- the first intermediate in the aqueous cleavage of the Hf-O bond of Hf(OH)3-OHf(OH)3 (a cluster model of HfO2) by HF2⁻, no further explicit waters, etchant at 1 mol/L, a path on which the metal first binds the new group; at this point: with the bond whole and a new group other than water on the metal: ωB97M-V/SMD//B3LYP-D4 Hf–O(leaving group) Wiberg bond index 0.85, net atomic charge of the hafnium centre from intrinsic atomic orbitals 1.82 e, IAO atomic charge on the departing O atom -0.88 e, bond order (Wiberg) of the new Hf–F linkage 0.68
- second transition state in the aqueous cleavage of the Hf-O bond of Hf(OH)3-OSi(OH)3 (a cluster model of a silicate of Hf) by F⁻, 3 further explicit waters, etchant at 1 mol/L, a path on which the metal first binds the new group; at this point: 2 H transfers: ωB97M-V/SMD//B3LYP-D4 Hf–O(leaving group) Wiberg bond index 0.38, net atomic charge of the hafnium centre from intrinsic atomic orbitals 1.74 e, IAO atomic charge on the departing O atom -0.95 e
- second intermediate in the aqueous cleavage of the Hf-O bond of Hf(OH)3-OY(OH)2(H2O) (a cluster model of doped or mixed HfO2) by HF2⁻, 3 further explicit waters, etchant at 1 mol/L, a path on which the metal first binds the new group; at this point: with the bond whole and a new group other than water on the metal: ωB97M-V/SMD//B3LYP-D4 Hf–O(leaving group) Wiberg bond index 0.23, net atomic charge of the hafnium centre from intrinsic atomic orbitals 1.73 e, IAO atomic charge on the departing O atom -0.69 e, bond order (Wiberg) of the new Hf–F linkage 0.60
- transition state in the aqueous cleavage of the Hf-O bond of Hf(OH)3-OHf(OH)3 (a cluster model of HfO2) by water, 3 further explicit waters, in pure water, hydrolysis; at this point: Hf-O breaks: ωB97M-V/SMD//B3LYP-D4 Hf–O(leaving group) Wiberg bond index 0.08, net atomic charge of the hafnium centre from intrinsic atomic orbitals 1.74 e, IAO atomic charge on the departing O atom -0.86 e
- transition state in the aqueous cleavage of the Hf-O bond of Hf(OH)3-OSi(OH)3 (a cluster model of a silicate of Hf) by OH⁻, 3 further explicit waters, etchant at 1 mol/L, hydrolysis; at this point: Hf-O breaks: ωB97M-V/SMD//B3LYP-D4 Hf–O(leaving group) Wiberg bond index 0.04, net atomic charge of the hafnium centre from intrinsic atomic orbitals 1.76 e, IAO atomic charge on the departing O atom -0.92 e
- first transition state (TS1) along the pathway by which HCl breaks the Hf–O bond of Hf(OH)2F-OHf(OH)3 (a cluster representing HfO2) in water, 3 further explicit waters, etchant at 1 mol/L, its parts already together, a path on which the metal first binds the new group; at this point: Hf-Cl forms: ωB97M-V/SMD//B3LYP-D4 Hf–O(leaving group) Wiberg bond index 0.53, net atomic charge of the hafnium centre from intrinsic atomic orbitals 1.82 e, IAO atomic charge on the departing O atom -0.81 e, Wiberg bond order (WBO) of the forming hafnium–chlorine bond 0.13
- the fourth transition state in the aqueous cleavage of the Hf-O bond of Hf(OH)3-OZr(OH)3 (a cluster model of doped or mixed HfO2) by H2O2 (keeping its O-O bond), 3 further explicit waters, etchant at 1 mol/L, a path on which the metal first binds the new group; at this point: 2 H transfers: ωB97M-V/SMD//B3LYP-D4 Hf–O(leaving group) Wiberg bond index 0.27, net atomic charge of the hafnium centre from intrinsic atomic orbitals 1.67 e, IAO atomic charge on the departing O atom -0.76 e
- first intermediate in the aqueous cleavage of the Hf-O bond of Hf(OH)3-OSi(OH)3 (a cluster model of a silicate of Hf) by F⁻, 3 further explicit waters, etchant at 1 mol/L, a path on which the metal first binds the new group; at this point: with the bond whole and a new group other than water on the metal: ωB97M-V/SMD//B3LYP-D4 Hf–O(leaving group) Wiberg bond index 0.70, net atomic charge of the hafnium centre from intrinsic atomic orbitals 1.73 e, IAO atomic charge on the departing O atom -0.99 e, bond order (Wiberg) of the new Hf–F linkage 0.60
- the intermediate in the aqueous cleavage of the Hf-O bond of Hf(OH)2F-OHf(OH)3 (a cluster model of HfO2) by HCl, 3 further explicit waters, etchant at 1 mol/L, its parts already together, a path on which the metal first binds the new group; at this point: with the bond whole and a new group other than water on the metal: ωB97M-V/SMD//B3LYP-D4 Hf–O(leaving group) Wiberg bond index 0.45, net atomic charge of the hafnium centre from intrinsic atomic orbitals 1.67 e, IAO atomic charge on the departing O atom -0.82 e, bond order (Wiberg) of the new Hf–Cl linkage 0.62
- first transition state (TS1) along the pathway by which HF breaks the Hf–O bond of Hf(OH)3-OHf(OH)3 (a cluster representing HfO2) in water, 3 further explicit waters, etchant at 1 mol/L, a path on which the metal first binds the new group; at this point: Hf-F forms: ωB97M-V/SMD//B3LYP-D4 Hf–O(leaving group) Wiberg bond index 0.52, net atomic charge of the hafnium centre from intrinsic atomic orbitals 1.79 e, IAO atomic charge on the departing O atom -0.81 e, Wiberg bond order (WBO) of the forming hafnium–fluorine bond 0.09
- first intermediate in the aqueous cleavage of the Hf-O bond of Hf(OH)3-OHf(OH)3 (a cluster model of HfO2) by oxalic acid, 3 further explicit waters, etchant at 1 mol/L, a path on which the metal first binds the new group; at this point: with the bond whole and a new group other than water on the metal: ωB97M-V/SMD//B3LYP-D4 Hf–O(leaving group) Wiberg bond index 0.45, net atomic charge of the hafnium centre from intrinsic atomic orbitals 1.75 e, IAO atomic charge on the departing O atom -0.81 e
- the third transition state in the aqueous cleavage of the Hf-O bond of Hf(OH)3-OHf(OH)3 (a cluster model of HfO2) by H2PO4⁻, 3 further explicit waters, etchant at 1 mol/L, a path on which the metal first binds the new group; at this point: 2 H transfers: ωB97M-V/SMD//B3LYP-D4 Hf–O(leaving group) Wiberg bond index 0.56, net atomic charge of the hafnium centre from intrinsic atomic orbitals 1.68 e, IAO atomic charge on the departing O atom -0.87 e
- third intermediate in the aqueous cleavage of the Hf-O bond of Hf(OH)3-OHf(OH)3 (a cluster model of HfO2) by HF2⁻, 3 further explicit waters, etchant at 1 mol/L, a path on which the metal first binds the new group; at this point: with the bond whole and a new group other than water on the metal: ωB97M-V/SMD//B3LYP-D4 Hf–O(leaving group) Wiberg bond index 0.43, net atomic charge of the hafnium centre from intrinsic atomic orbitals 1.76 e, IAO atomic charge on the departing O atom -0.82 e
- first transition state in the aqueous cleavage of the Hf-O bond of Hf(OH)3-OY(OH)2(H2O) (a cluster model of doped or mixed HfO2) by HF2⁻, 3 further explicit waters, etchant at 1 mol/L, a path on which the metal first binds the new group; at this point: Hf-F forms: ωB97M-V/SMD//B3LYP-D4 Hf–O(leaving group) Wiberg bond index 0.53, net atomic charge of the hafnium centre from intrinsic atomic orbitals 1.76 e, IAO atomic charge on the departing O atom -0.82 e, Wiberg bond order (WBO) of the forming hafnium–fluorine bond 0.08
- third transition state in the aqueous cleavage of the Hf-O bond of Hf(OH)3-OAl(OH)2(H2O) (a cluster model of doped or mixed HfO2) by HF2⁻, 3 further explicit waters, etchant at 1 mol/L, a path on which the metal first binds the new group; at this point: Hf-O breaks: ωB97M-V/SMD//B3LYP-D4 Hf–O(leaving group) Wiberg bond index 0.04, net atomic charge of the hafnium centre from intrinsic atomic orbitals 1.85 e, IAO atomic charge on the departing O atom -0.93 e
- first transition state in the aqueous cleavage of the Hf-O bond of Hf(OH)3-OTi(OH)3 (a cluster model of doped or mixed HfO2) by H2O2 (keeping its O-O bond), 3 further explicit waters, etchant at 1 mol/L, a path on which the metal first binds the new group; at this point: Hf-O forms and 2 H transfers: ωB97M-V/SMD//B3LYP-D4 Hf–O(leaving group) Wiberg bond index 0.68, net atomic charge of the hafnium centre from intrinsic atomic orbitals 1.76 e, IAO atomic charge on the departing O atom -0.76 e